Simulation summary

Compound & Space group & Functional & net magnetization [μ_B/atom] \\
\hline
Mn3Sn & No. 194 & PBE & 1.25 \\
TiCrS4 & P2/m & r²SCAN & 0.36 \\